DFT results

## ScMoGa (Imma, No. 74)
r2SCAN meta-GGA results
permittivity at 633 nm (ε1): 1.9
permittivity at 633 nm (ε2): 21

## TiPdAuGa (F$\bar{4}$3m, No. 216)
r2SCAN meta-GGA results
unscreened plasma energy of free electrons: 4.53 eV
lowest plasmon: 13.15 eV
sunlight absorbed by an opaque piece: 47 %
daylight through a 10 nm film: 23 %
mean interband ε2 from 800 to 2500 nm: 26

## Ba$_{2}$GeN$_{2}$ (Cmce, No. 64)
r2SCAN meta-GGA results
reflectance (450 nm): 26 %
reflectance (550 nm): 24 %
reflectance (633 nm): 22 %
reflectance (650 nm): 22 %

## Fe$_{3}$O$_{4}$ (ferrosoferric oxide) (P2/m, No. 10)
r2SCAN+U results
mean electron effective mass: 3.60 electron masses

## K$_{4}$ZnP$_{2}$ (R$\bar{3}$m, No. 166)
r2SCAN+rVV10 results
gap slope with pressure: 129 meV/GPa
calculated gap slope with log volume: -2.51 eV
calculated least direct gap slope with log volume: -2.73 eV
hydrostatic bulk modulus: 19.4 GPa

## AgFe$_{2}$Br$_{6}$Cl$_{2}$ (P$\bar{1}$, No. 2)
r2SCAN+U+rVV10 results
electrons per atom (filled shells, Ag 4d): 9.6
band centre from the valence band top (filled shells, Ag 4d): -3.29 eV
electrons per atom (filled shells, Fe 3d): 5.9
band centre from the valence band top (filled shells, Fe 3d): -5.54 eV
electrons per atom (filled shells, Br 4p): 5.4
band centre from the valence band top (filled shells, Br 4p): -1.81 eV

## IrPd$_{2}$Zn$_{3}$Ga$_{3}$ (P$\bar{6}$2m, No. 189)
r2SCAN meta-GGA results
nearest neighbours (Ir–Ga): 2.54 Å
nearest neighbours (Pd–Ga): 2.56 Å
nearest neighbours (Pd–Zn): 2.69 Å

## In$_{4}$Bi (C2/m, No. 12)
r2SCAN+rVV10 results
shear modulus: 6.4 GPa
Young's modulus: 18.2 GPa
Poisson ratio: 0.43
density: 8.05 g/cm³
hydrostatic bulk modulus: 40.4 GPa
universal anisotropy index: 13

## CaMg5Cl12 (C2/m)
r2SCAN+rVV10 results
electron mass within layers: 0.37 m_e
electron density of states mass: 0.40 m_e
effective density of conduction states at 300 K: 6.4e+18 per cm³
distance to the next conduction band: 0.66 eV
hole mass: 1.6 m_e
hole mass within layers: 4.9 m_e

## ZrFeRuSn (F$\bar{4}$3m, No. 216)
r2SCAN meta-GGA results
net magnetic moment: 0.0 μB per atom

## Fr3Zn2F8 (R-3m)
HSE06 hybrid DFT results
calculated band gap: 0.0 eV

## Rb$_{2}$KAgCl$_{4}$ (Cmcm, No. 63)
r2SCAN+rVV10 shifted to the HSE06 gap results
onset of direct absorption at 1 per μm: 4.69 eV
calculated onset above band gap: 0.07 eV
onset of direct absorption at 10 per μm: 5.28 eV
direct absorption at 589 nm: 0.00 per μm
efficiency of an ideal solar cell 0.5 μm thick by direct absorption: 0.0 %

## Sr$_{2}$Ir$_{2}$Zn$_{3}$Ga (Cm, No. 8)
r2SCAN meta-GGA results
width of hyperbolic range: 0.00 eV
mean interband ε2 from 800 to 2500 nm: 31

## SrLa$_{2}$Cr$_{2}$O$_{7}$ (I4/mmm, No. 139)
HSE06 hybrid DFT results
calculated band gap: 3.4 eV

## Sc$_{2}$InC MAX phase
r2SCAN meta-GGA results
mean Bader basin volume (Sc): 11.2 Å³
mean Bader basin volume (In): 33.7 Å³
mean Bader basin volume (C): 18.1 Å³

## Zn$_{2}$AuGaTe$_{4}$ (I$\bar{4}$2m, No. 121)
r2SCAN+rVV10 results
bulk over shear modulus: 2.37
longitudinal sound speed: 3.61 km/s
transverse sound speed: 1.88 km/s
mean sound speed: 2.10 km/s
Debye temperature: 204 K
minimum lattice thermal conductivity: 0.44 W/(m K)